Q: What does PBE0-D3(BJ)/SMD//B3LYP-D4 give for Si-Si bond cleavage in SiF3-SiH2SiH3 (a cluster model of silicon) by F⁻ in aqueous solution (3 additional explicit H₂O, etchant at 1 mol L⁻¹, associative reaction path) (remark: this method missed its lab check)?
A: The Gibbs energy barrier at 25 °C (largest rise from the reactants or any minimum reached first) is 71.2 kJ/mol and the log10 of the Eyring rate per bond in s⁻¹ (25 °C, 1 mol/L of etchant) is 0.3.

Task: estimate the LC-ωPBE-D3(BJ)/SMD//B3LYP-D4 result for the wet-etch step in which H3PO4 and H3O⁺ in water jointly break the Si-N bond of the SiCN cluster model Si(CH3)2(NH2)-NHSiH3 (associative mechanism, 3 additional explicit waters, preformed etchant complex at 1 mol/L) (remark: this method missed its lab check; the vibrations don't confirm a saddle; ωB97M-V's Si-N barriers are far below those from measured etch rates).
Answer: Gibbs energy barrier at 25 °C (largest rise from the reactants or any minimum reached first) 20.6 kJ/mol and log10 of the Eyring rate per bond in s⁻¹ (25 °C, 1 mol/L of preassociated etchant) 9.2

Task: estimate the ωB97M-V/SMD//B3LYP-D4 result for the aqueous oxidation of the Si-Sn bond of SiH3-SnH3 (a cluster model of SiGeSn) by peracetic acid (3 further explicit waters, etchant at 1 mol/L, multistep oxidation) (remark: this method missed its lab check).
Answer: Gibbs energy barrier at 25 °C (largest rise from the reactants or any minimum reached first) 101.6 kJ/mol, log10 of the Eyring rate per bond in s⁻¹ (25 °C, 1 mol/L of etchant) -5.0 and log10 of the second-order Eyring rate constant per bond in L mol⁻¹ s⁻¹ (25 °C, dilute limit) -5.0

Task: estimate the PBE0-D3(BJ)/SMD//B3LYP-D4 result for the Si-O hydrolysis step in acidic wet etching of SiO2 (modeled by the Si(OSiH3)(OH)2-OSiH3 cluster) with aqueous H3O⁺ (with 1 more explicit water and 1 M etchant, adduct-forming associative path) (remark: this method missed its lab check; with so few waters the barrier may be far off).
Answer: Gibbs energy barrier at 25 °C (largest rise from the reactants or any minimum reached first) 81.9 kJ/mol and log10 of the Eyring rate per bond in s⁻¹ (25 °C, 1 mol/L of etchant) -1.6

Q: What does ωB97M-V/SMD//B3LYP-D4 give for Ge-O bond rupture in the SiGe-oxide model cluster Ge(OH)F2-OSiH3 by the F⁻ anion in aqueous media (3 additional explicit H₂O, etchant at 1 mol L⁻¹, associative reaction path) (remark: this method missed its lab check)?
A: The Gibbs energy barrier at 25 °C (largest rise from the reactants or any minimum reached first) is 31.5 kJ/mol and the log10 of the Eyring rate per bond in s⁻¹ (25 °C, 1 mol/L of etchant) is 7.3.

Task: estimate the DLPNO-CCSD(T)/CBS//B3LYP-D4 plus ωB97M-V/SMD solvation result for neutral Si–N hydrolysis of SiF3-N(SiH3)2 (Si3N4 cluster model) in water (1 extra explicit H2O, pure water, associative mechanism) (remark: this method missed its lab check; ωB97M-V's Si-N barriers are far below those from measured etch rates).
Answer: Gibbs energy barrier at 25 °C (largest rise from the reactants or any minimum reached first) 77.2 kJ/mol and log10 of the Eyring rate per bond in s⁻¹ (25 °C, in pure water) -0.7

Q: What does ωB97M-V/C-PCM//B3LYP-D4 give for aqueous-phase Ga–N bond scission in the GaN cluster model Ga(OH)2(H2O)-NHGa(OH)2(H2O) by CH3COOH (microsolvated by 3 extra waters, 1 mol/L etchant, metal binds the entering ligand first) (remark: this method missed its lab check; the metal has fewer neighbors than in many solids, so may react far more easily than its film; the metal may hold too few waters; ωB97M-V's barriers on metals are below measured ones; forms with a further bridge, which can be much lower, were left out)?
A: The Gibbs energy barrier at 25 °C (largest rise from the reactants or any minimum reached first) is 54.2 kJ/mol and the log10 of the Eyring rate per bond in s⁻¹ (25 °C, 1 mol/L of etchant) is 3.3.

Task: estimate the r²SCAN-D4/SMD//B3LYP-D4 result for the cleavage of the Si–Cl bond in the Si(SiH3)3–Cl cluster model of halogen-etched silicon by HF2⁻ in aqueous solution (no added explicit waters, c(etchant) = 1 mol dm⁻³, via an associative pathway) (remark: this method missed its lab check; rough, as its top isn't a saddle; with so few waters the barrier may be far off).
Answer: Gibbs energy barrier at 25 °C (largest rise from the reactants or any minimum reached first) 24.4 kJ/mol and log10 of the Eyring rate per bond in s⁻¹ (25 °C, 1 mol/L of etchant) 8.5

Q: What does LC-ωPBE-D3(BJ)/SMD//B3LYP-D4 give for the aqueous cleavage of the Ge-O bond of Ge(GeH3)(OH)2-OGeH3 (a cluster model of germanium's native oxide) by F⁻ (3 additional explicit H₂O, etchant at 1 mol L⁻¹, associative reaction path) (remark: this method missed its lab check)?
A: The Gibbs energy barrier at 25 °C (largest rise from the reactants or any minimum reached first) is 83.6 kJ/mol and the log10 of the Eyring rate per bond in s⁻¹ (25 °C, 1 mol/L of etchant) is -1.8.

Task: estimate the ωB97M-V/C-PCM//B3LYP-D4 result for Si–N scission by 2 HF(aq) in the Si(CH2SiH3)(OH)2-NHSiH3 cluster representing SiCN (associative mechanism, 3 additional explicit waters, preformed etchant complex at 1 mol/L) (remark: this method missed its lab check; ωB97M-V's Si-N barriers are far below those from measured etch rates).
Answer: Gibbs energy barrier at 25 °C (largest rise from the reactants or any minimum reached first) 44.6 kJ/mol and log10 of the Eyring rate per bond in s⁻¹ (25 °C, 1 mol/L of preassociated etchant) 5.0

Task: estimate the LC-ωPBE-D3(BJ)/SMD//B3LYP-D4 result for aqueous Si–N bond cleavage in Si(NH2)2F-NHSiH3 (Si3N4 cluster model) by H2O with the assistance of H3PO4 (3 additional explicit H₂O, etchant at 1 mol L⁻¹, associative reaction path) (remark: this method missed its lab check; probably overstates the barrier, as another protonated group would leave first; another of the molecules may react from a side branch more easily; ωB97M-V's Si-N barriers are far below those from measured etch rates).
Answer: Gibbs energy barrier at 25 °C (largest rise from the reactants or any minimum reached first) 66.5 kJ/mol and log10 of the Eyring rate per bond in s⁻¹ (25 °C, 1 mol/L of etchant) 1.1

Q: What does LC-ωPBE-D3(BJ)/SMD//B3LYP-D4 give for the aqueous-phase oxidation of the germanium–silicon bond in Ge(SiH3)(OH)2-SiH3 (a model cluster for SiGe) using H2O2 as the oxidant along with NH3 (3 extra waters included explicitly, relative to the preassociated etchant at 1 M, multistep oxidation path) (remark: this method missed its lab check; ωB97M-V's barriers for Ge and SiGe are far above those from measured etch rates)?
A: The Gibbs energy barrier at 25 °C (largest rise from the reactants or any minimum reached first) is 79.0 kJ/mol and the log10 of the Eyring rate per bond in s⁻¹ (25 °C, 1 mol/L of preassociated etchant) is -1.0.

Task: estimate the DLPNO-CCSD(T)/CBS//B3LYP-D4 plus ωB97M-V/SMD solvation result for the aqueous oxidation of the Si-H bond of SiH2(SiH3)-H (a cluster model of silicon) by H2O2 with HF (3 further explicit waters, etchant at 1 mol/L, its parts already together, an alternative to the lowest path found, one-step oxidation) (remark: this method missed its lab check).
Answer: Gibbs energy barrier at 25 °C (largest rise from the reactants or any minimum reached first) 143.9 kJ/mol

Q: What does r²SCAN-D4/SMD//B3LYP-D4 give for the oxidation of the Si–Sn bond in the SiGeSn cluster model SiH3-SnH3 by H2O2 in aqueous solution (explicit solvation by 3 further H2O, 1 mol/L etchant, a pathway other than the lowest identified, oxidation proceeding in one step) (remark: this method missed its lab check)?
A: The Gibbs energy barrier at 25 °C (largest rise from the reactants or any minimum reached first) is 110.4 kJ/mol.

Task: estimate the LC-ωPBE-D3(BJ)/SMD//B3LYP-D4 result for the aqueous cleavage of the Si-N bond of Si(NHSiH3)(NH2)2-NHSiH3 (a cluster model of silicon nitride) by HF with HCl (3 further explicit waters, etchant at 1 mol/L, its parts already together, associative path) (remark: this method missed its lab check; probably overstates the barrier, as another protonated group would leave first; ωB97M-V's Si-N barriers are far below those from measured etch rates).
Answer: Gibbs energy barrier at 25 °C (largest rise from the reactants or any minimum reached first) 47.2 kJ/mol and log10 of the Eyring rate per bond in s⁻¹ (25 °C, 1 mol/L of preassociated etchant) 4.5

Q: What does DLPNO-CCSD(T)/CBS//B3LYP-D4 plus ωB97M-V/SMD solvation give for the aqueous oxidation of the Si-P bond of SiH2(OH)-PH2 (a cluster model of phosphorus-doped silicon) by H2O2 with HCl (3 extra waters included explicitly, relative to the preassociated etchant at 1 M, multistep oxidation path) (remark: this method missed its lab check)?
A: The Gibbs energy barrier at 25 °C (largest rise from the reactants or any minimum reached first) is 87.0 kJ/mol and the log10 of the Eyring rate per bond in s⁻¹ (25 °C, 1 mol/L of preassociated etchant) is -2.4.

Q: What does r²SCAN-D4/SMD//B3LYP-D4 give for the Ge-H bond cleavage of cluster GeH2(SiH3)-H (SiGe model) by HF2⁻(aq) with NH4⁺(aq) (microsolvated by 3 additional H2O, c(preassociated etchant) = 1 mol/L, direct path without an adduct) (remark: this method missed its lab check; ωB97M-V's barriers for Ge and SiGe are far above those from measured etch rates)?
A: The Gibbs energy barrier at 25 °C (largest rise from the reactants or any minimum reached first) is 119.7 kJ/mol and the log10 of the Eyring rate per bond in s⁻¹ (25 °C, 1 mol/L of preassociated etchant) is -8.2.

Q: What does LC-ωPBE-D3(BJ)/SMD//B3LYP-D4 give for the breaking of the Si-N bond of Si(SiH3)2(NH2)-NHSiH3 by HF2⁻ in water (silicon-rich nitride cluster model) (3 extra explicit H2O, [etchant] = 1 M, associative alternative to the lowest pathway found) (remark: this method missed its lab check; ωB97M-V's Si-N barriers are far below those from measured etch rates)?
A: The Gibbs energy barrier at 25 °C (largest rise from the reactants or any minimum reached first) is 60.3 kJ/mol.

Q: What does PBE0-D3(BJ)/SMD//B3LYP-D4 give for hydrolysis of the Si–O bond in the SiGe cluster model SiH(GeH3)2-OH by H2O in aqueous solution (pure water, 3 explicit water molecules added, via the associative pathway) (remark: this method missed its lab check)?
A: The Gibbs energy barrier at 25 °C (largest rise from the reactants or any minimum reached first) is 82.4 kJ/mol and the log10 of the Eyring rate per bond in s⁻¹ (25 °C, in pure water) is -1.6.

Task: estimate the ωB97M-V/SMD//B3LYP-D4 result for the aqueous cleavage of the Si-O bond of Si(OH)-O at a corner of the cube Si8O12, whose other corners bear H (a cluster model of SiO2) by HF with H3O⁺ (associative mechanism, 3 additional explicit waters, preformed etchant complex at 1 mol/L) (remark: this method missed its lab check).
Answer: Gibbs energy barrier at 25 °C (largest rise from the reactants or any minimum reached first) 71.5 kJ/mol and log10 of the Eyring rate per bond in s⁻¹ (25 °C, 1 mol/L of preassociated etchant) 0.3

Task: estimate the PBE0-D3(BJ)/SMD//B3LYP-D4 result for the aqueous cleavage of the Si-Si bond of Si(NH2)3-SiH3 (a cluster model of silicon-rich nitride) by HF2⁻ (3 additional explicit H₂O, etchant at 1 mol L⁻¹, associative reaction path) (remark: this method missed its lab check; probably overstates the barrier, as another protonated group would leave first; a lower path may exist).
Answer: Gibbs energy barrier at 25 °C (largest rise from the reactants or any minimum reached first) 69.4 kJ/mol and log10 of the Eyring rate per bond in s⁻¹ (25 °C, 1 mol/L of etchant) 0.6

Task: estimate the ωB97M-V/SMD//B3LYP-D4 result for the aqueous cleavage of the Si-H bond of Si(OSiH3)(SiH3)2-H (a cluster model of silicon's native oxide) by HF2⁻ (3 further explicit waters, etchant at 1 mol/L, associative path) (remark: this method missed its lab check).
Answer: Gibbs energy barrier at 25 °C (largest rise from the reactants or any minimum reached first) 63.6 kJ/mol, log10 of the Eyring rate per bond in s⁻¹ (25 °C, 1 mol/L of etchant) 1.7 and log10 of the second-order Eyring rate constant per bond in L mol⁻¹ s⁻¹ (25 °C, dilute limit) 1.7

Q: What does ωB97M-V/C-PCM//B3LYP-D4 give for aqueous-phase scission of the silicon–oxygen bond in Si(OSiH3)F2-OSiH3 (a molecular model for SiO2) by the HF2⁻ ion (no added explicit waters, c(etchant) = 1 mol dm⁻³, via an associative pathway) (remark: this method missed its lab check; with so few waters the barrier may be far off)?
A: The Gibbs energy barrier at 25 °C (largest rise from the reactants or any minimum reached first) is 69.5 kJ/mol and the log10 of the Eyring rate per bond in s⁻¹ (25 °C, 1 mol/L of etchant) is 0.6.

Task: estimate the r²SCAN-D4/SMD//B3LYP-D4 result for Ga–O bond cleavage in Ga(OH)F(H2O)-OGa(OH)2(H2O) (a cluster model of Ga2O3) by H2O2 in aqueous solution with the reagent's O–O bond left intact (microsolvated by 3 extra waters, 1 mol/L etchant, metal binds the entering ligand first) (remark: this method missed its lab check; the metal has fewer neighbors than in many solids, so may react far more easily than its film; the metal may hold too few waters; ωB97M-V's barriers on metals are below measured ones; forms with a further bridge, which can be much lower, were left out).
Answer: Gibbs energy barrier at 25 °C (largest rise from the reactants or any minimum reached first) 35.3 kJ/mol and log10 of the Eyring rate per bond in s⁻¹ (25 °C, 1 mol/L of etchant) 6.6